Calculated properties

Calculations on KPdF3 in Pm-3m with HSE06 yield a calculated min. direct gap of 4.04 eV.

With r2SCAN, we obtain for ZrTiSbAs in P6_3mc a Drude plasma frequency of 2.23 eV, an rms Fermi velocity ⟨v_F²⟩^(1/2) of 3.38 ×10⁵ m/s, an interconnect figure of merit ρλ of 36.3 ×10⁻¹⁶ Ω m², a minimum unscreened plasma frequency of 1.98 eV, a largest principal value of ωp of 2.34 eV and a figure of merit ρλ along the optimal transport axis of 32.8 ×10⁻¹⁶ Ω m².

With r2SCAN, we obtain for ZrPd12Al3 in P4/mmm an ε1 at 633 nm of 3.5 and an imaginary permittivity ε″ at 633 nm of 37.

With r2SCAN, we obtain for Zr6In2H in Fm-3m a PDOS(EF) of zirconium 4d orbitals per eV per atom of Zr of 0.54, a PDOS(EF) of indium 5s orbitals per eV per atom of In of 0.012, a PDOS(EF) of indium 5p orbitals per eV per atom of In of 0.19 and a PDOS(EF) of hydrogen 1s orbitals per eV per atom of H of 0.003.

Calculations on Ca2ScZn3 in Cmmm with r2SCAN yield a bulk modulus of 48 GPa.

Calculations on Bi5CoFe4O15 in P1 with r2SCAN+U shifted to the HSE06 gap yield a static refractive index n(0) of 2.33, an optical permittivity ε_opt of 5.41, a refractive index at 589 nm of 2.44, an optical birefringence (λ → ∞) of 0.112, a Δn at 589 nm of 0.137 and an Abbe number of 15.

Calculations on Hf3Co in Imm2 with r2SCAN yield a Fermi-level density of states of 0.80 per eV per atom.

With r2SCAN+U, we obtain for Mg14NiCrO16 in Pmmm a mean Bader basin volume V_Bader of Mg of 4.5 Å3, a mean Bader basin volume V_Bader of Ni of 8.6 Å3, a mean Bader basin volume V_Bader of Cr of 9.0 Å3 and a mean Bader basin volume V_Bader of O of 13.7 Å3.

Calculations on D03 Fe3Si with r2SCAN yield an interband part of Im ε(ω) at a photon energy of 0.5 eV of 15, an interband part of Im ε(ω) at a photon energy of 0.75 eV of 6.1, an interband part of Im ε(ω) at a photon energy of 1 eV of 7.8, an interband part of Im ε(ω) at a photon energy of 1.25 eV of 11, an interband part of Im ε(ω) at a photon energy of 1.5 eV of 17 and an interband part of Im ε(ω) at a photon energy of 2 eV of 42.

With r2SCAN, we obtain for Ca2AgSn3 in Cm a bare conduction-electron plasma energy Ep of 3.65 eV, a lowest principal unscreened plasma frequency of 2.57 eV, a lowest plasmon frequency of 12.20 eV, a solar absorptance at zero transmittance of 41 %, a light transmittance τv of a 10 nm layer of 20 % and a spectral width of the indefinite-permittivity range of 0.00 eV.

Calculations on Mg3Cu4Al7 in C2/m with r2SCAN yield an ε1 at 633 nm of -20 and an imaginary permittivity ε″ at 633 nm of 33.

With r2SCAN+rVV10, we obtain for RbHgAsSe3 in P2_1/m an electric field gradient (EFG) Vzz at rubidium nuclei of -2.29 ×10²¹ V/m², a η of the EFG at Rb of 0.73, a magnitude of e²qQ/h at the Rb site of 7.40 MHz, a position of the highest-frequency peak in the rubidium NQR spectrum of 4.01 MHz, an electric field gradient (EFG) Vzz at arsenic nuclei of -12.2 ×10²¹ V/m² and a η of the EFG at As of 0.20.

Calculations on YIrAsO in P4/nmm with r2SCAN yield a mean Bader effective charge QB of Y of 2.13 e, a mean Bader effective charge QB of Ir of -0.53 e, a mean Bader effective charge QB of As of -0.17 e and a mean Bader effective charge QB of O of -1.43 e.

Calculations on Fe2Co3Zn in Cmmm with r2SCAN yield a Fermi-level density of states of 0.42 per eV per atom.

Calculations on Na3Tl3OsO8 in C2/m with r2SCAN yield a maximum local spin magnetic moment μ_spin within a sphere of 0.93 μB.

With r2SCAN, we obtain for V4W5Mo in C2/m a bare conduction-electron plasma energy Ep of 6.06 eV, a lowest principal unscreened plasma frequency of 5.84 eV, a lowest plasmon frequency of 10.85 eV, a negative of the ratio of the real to the imaginary part of the permittivity at 633 nm of 0.06, a solar absorptance at zero transmittance of 36 % and a light transmittance τv of a 10 nm layer of 18 %.

Calculations on YNi3Pt2 in P6/mmm with r2SCAN yield an Y atomic magnetic moment μ(Y) of -0.05 μB, a Ni atomic magnetic moment μ(Ni) of 0.65 μB and a Pt atomic magnetic moment μ(Pt) of 0.15 μB.

With r2SCAN, we obtain for Sr2HoReO6 in Fm-3m an abs(ms) on Re (SOC, no 4f moments) of 0.89 μB and a total spin moment without the 4f contribution (with SOC) of 1.93 μB per formula unit.

Calculations on C18H12N2O4 in P-1 with r2SCAN+rVV10 shifted to the HSE06 gap yield a 589 nm refractive index along an indicatrix axis inclined at 25° to b of 1.58, an index of refraction at 38° to the a-axis for a wavelength of 589 nm of 1.85 and a n(589 nm) at 7° from c of 1.95.

With r2SCAN+rVV10, we obtain for MgZn2Br6·6H2O in Immm an electric field gradient (EFG) Vzz at magnesium nuclei of 0.47 ×10²¹ V/m², a η of the EFG at Mg of 0.94, a magnitude of e²qQ/h at the Mg site of 2.26 MHz, a position of the highest-frequency peak in the magnesium NQR spectrum of 0.603 MHz, an electric field gradient (EFG) Vzz at zinc nuclei of 2.49 ×10²¹ V/m² and a η of the EFG at Zn of 0.24.

Calculations on La4PdO7 in C2/m with r2SCAN yield a me*[010] of 0.20 m0, a me* (5° from [100]) of 1.4 m0 and an electron effective mass along a direction 5° from the reciprocal axis c* of 19 m0.

Calculations on CaAg2PuS4 in I-4m2 with r2SCAN yield a charge-current spin polarization Pj of -60 %.

With HSE06, we obtain for AgMn(SO4)2 in C2/m a calculated min. direct gap of 1.84 eV.

Calculations on Cs2SeS in P21/c with r2SCAN+rVV10 yield a volume of 39 A^3/atom.

Calculations on the 99Ru Mössbauer spectrum of Y10RuIn3 in P63/mmc with r2SCAN yield a Ru Mössbauer isomer shift with respect to ruthenium metal of 0.32 mm/s, an e²qQ for Ru of 0.98 mm/s, an electric field gradient (EFG) Vzz at ruthenium nuclei of 12.6 ×10²¹ V/m² and a η of the EFG at Ru of 0.00.

With r2SCAN+U, we obtain for FrNp2F8 in C2/m a volume of 17 A^3/atom.

Calculations on La2Ni2SbAs in P-6m2 with r2SCAN yield a magnitude of e²qQ/h at the Sb site of 10.6 MHz, a position of the highest-frequency peak in the antimony NQR spectrum of 3.18 MHz, an electric field gradient (EFG) Vzz at arsenic nuclei of -7.13 ×10²¹ V/m², a η of the EFG at As of 0.00, a magnitude of e²qQ/h at the As site of 53.6 MHz and a position of the highest-frequency peak in the arsenic NQR spectrum of 26.8 MHz.

With r2SCAN+rVV10, we obtain for KBa2O in Cmme an electron occupation of the 3p subshell per potassium atom of 6.0, an occupied K 3p band centre relative to EF of -16.05 eV, an electron occupation of the 5p subshell per barium atom of 5.9, an occupied Ba 5p band centre relative to EF of -14.27 eV, an electron occupation of the 2p subshell per oxygen atom of 5.3 and an occupied O 2p band centre relative to EF of -3.98 eV.

With r2SCAN+U, we obtain for Ba2AlMoO6 in I4/mmm a net spin moment of 0.0 Bohr magnetons per atom.

With r2SCAN+rVV10, we obtain for Sn2GeTe3 in Pm a mean Bader effective charge QB of Sn of 0.67 e, a mean Bader effective charge QB of Ge of 0.42 e and a mean Bader effective charge QB of Te of -0.59 e.

Calculations on Ni6Cu2Al in P4_2/mnm with r2SCAN yield a first-neighbor distance r(Ni–Ni) of 2.43 Å, a Ni–Cu nearest-neighbor distance of 2.46 Å and a Ni–Al nearest-neighbor distance of 2.48 Å.

With r2SCAN+rVV10, we obtain for BaLa4Se5 in C2/m a mean Bader basin volume V_Bader of Ba of 26.6 Å3, a mean Bader basin volume V_Bader of La of 23.9 Å3 and a mean Bader basin volume V_Bader of Se of 34.2 Å3.